Simulation summary

Q: What does rSCAN give for In2PAs [I-42d, no. 122]?
A: The hole effective mass mh* harmonically averaged over directions is 0.095 m_0.

Task: estimate the WC result for Na5InO4 [C2/m, no. 12] (remark: doubtful).
Answer: hole effective mass mh* harmonically averaged over directions 2.010 m_0

Task: estimate the PBEsol result for Sn4PN7 [R3, no. 146] (remark: doubtful).
Answer: hole effective mass mh* harmonically averaged over directions 0.487 m_0

Q: What does LAK give for BaRaSe2 [P4/mmm, no. 123] (m/n superlattice, m = 1, n = 1)?
A: The hole effective mass mh* harmonically averaged over directions is 0.566 m_0.

Task: estimate the SCAN result for RbVN2 [Fd-3m, no. 227] (remark: doubtful).
Answer: hole effective mass mh* harmonically averaged over directions 0.282 m_0

Task: estimate the PBEsol result for AuIrO2 [P6_3/mmc, no. 194] (remark: doubtful: two programs disagree under PBEsol).
Answer: hole effective mass mh* harmonically averaged over directions 3.278 m_0

Q: What does LDA give for K3F2Br [Immm, no. 71] (remark: doubtful)?
A: The hole effective mass mh* harmonically averaged over directions is 1.416 m_0.

Q: What does optB88-vdW give for Sr2CdAsSb [Cmc21]?
A: The hole effective mass mh* harmonically averaged over directions is 0.228 m_0.

Q: What does PBEsol give for Rb3CuI2 [Immm, no. 71]?
A: The hole effective mass mh* harmonically averaged over directions is 2.052 m_0, the isotropic shear modulus μ (Hill approximation) is 4.79 GPa, the modulus of elasticity (Hill average) is 12.36 GPa, the νH is 0.290 and the speed of sound (longitudinal, polycrystalline) is 2.179 km/s.

Task: estimate the TASK result for Rb2CdThSe4 [P2/m, no. 10].
Answer: hole effective mass mh* harmonically averaged over directions 0.814 m_0

Q: What does HSE06 give for Ca2PtO4 [Cmmm, no. 65] (remark: doubtful)?
A: The hole effective mass mh* harmonically averaged over directions is 1.697 m_0.

Task: estimate the r2SCAN+D3(BJ)-ATM result for Sr2Se3S3 [P1, no. 1].
Answer: hole effective mass mh* harmonically averaged over directions 0.802 m_0

Q: What does r2SCAN give for Ge3Si4C7 [R3m, no. 160]?
A: The hole effective mass mh* harmonically averaged over directions is 0.554 m_0.

Task: estimate the HSE06 result for LiZrRhGe [F-43m, no. 216] (remark: doubtful).
Answer: hole effective mass mh* harmonically averaged over directions 0.829 m_0

Q: What does rMS-RPBEl give for Cd2Zn3S4Se [Imm2, no. 44]?
A: The hole effective mass mh* harmonically averaged over directions is 0.406 m_0.

Q: What does LDA give for Rb5CuSb2 [R-3m, no. 166]?
A: The hole effective mass mh* harmonically averaged over directions is 1.045 m_0.

Task: estimate the MVS result for Na2PoI6 [I4/m, no. 87] (remark: doubtful).
Answer: hole effective mass mh* harmonically averaged over directions 1.377 m_0

Q: What does r2SCAN give for Zn2HfTiO6 [R3]?
A: The hole effective mass mh* harmonically averaged over directions is 2.271 m_0.

Task: estimate the r2SCAN result for CsLiI2 [P4/nmm, no. 129].
Answer: hole effective mass mh* harmonically averaged over directions 0.683 m_0

Q: What does PBEsol give for Fr2AsOF5 [I4mm] (remark: doubtful)?
A: The hole effective mass mh* harmonically averaged over directions is 2.575 m_0.

Q: What does revTPSS give for Sc2In2AlN5 [R-3m, no. 166]?
A: The hole effective mass mh* harmonically averaged over directions is 0.624 m_0.

Task: estimate the HSE06 result for NaLiZnSiSe4 [Pc, no. 7] (remark: doubtful).
Answer: hole effective mass mh* harmonically averaged over directions 1.359 m_0

Q: What does SCAN+rVV10 give for Al4PAs2Sb [P-42m, no. 111]?
A: The hole effective mass mh* harmonically averaged over directions is 0.259 m_0.

Q: What does PBEsol give for Si3Ge3N8 [R-3m, no. 166]?
A: The hole effective mass mh* harmonically averaged over directions is 0.638 m_0, the isotropic shear modulus μ (Hill approximation) is 209.2 GPa, the modulus of elasticity (Hill average) is 499.7 GPa, the single-crystal elastic constant C11 is 592.5 GPa and the single-crystal elastic constant C12 is 136.5 GPa.

Task: estimate the r2SCAN result for MgZn2STeSe [C2, no. 5].
Answer: hole effective mass mh* harmonically averaged over directions 0.409 m_0, highest phonon frequency at q = 0 for the cell used in the calculation 334.6 cm-1 and mixing enthalpy with respect to Imm2 MgZn2SSe2 and Imm2 MgZn2STe2 8.425 meV/atom

Task: estimate the HSE06 result for RbCdPBr3Cl3 [P1, no. 1] (remark: doubtful).
Answer: hole effective mass mh* harmonically averaged over directions 5.360 m_0

Task: estimate the r2SCAN+D3(BJ)-ATM result for Li4HfPtO6 [C2, no. 5] (remark: doubtful).
Answer: hole effective mass mh* harmonically averaged over directions 2.492 m_0

Q: What does PBEsol give for KHSe [R3m, no. 160]?
A: The hole effective mass mh* harmonically averaged over directions is 0.750 m_0, the single-crystal elastic constant C11 is 24.70 GPa, the single-crystal elastic constant C12 is 14.42 GPa, the single-crystal elastic constant C13 is 9.27 GPa and the single-crystal elastic constant C33 is 18.18 GPa.

Task: estimate the PBEsol result for TlZnF3 [Pm-3m, no. 221] (remark: doubtful).
Answer: hole effective mass mh* harmonically averaged over directions 1.668 m_0

Task: estimate the PBEsol result for Ba2AlSbO6 [Fm-3m, no. 225] (remark: doubtful).
Answer: hole effective mass mh* harmonically averaged over directions 0.932 m_0

Task: estimate the r2SCAN+D3(BJ) result for Hf2ZrS2Se4 [P3m1, no. 156].
Answer: hole effective mass mh* harmonically averaged over directions 0.290 m_0

Q: What does vdW-DF-cx give for CsBrI2 [R-3m, no. 166] (remark: doubtful)?
A: The hole effective mass mh* harmonically averaged over directions is 1.610 m_0.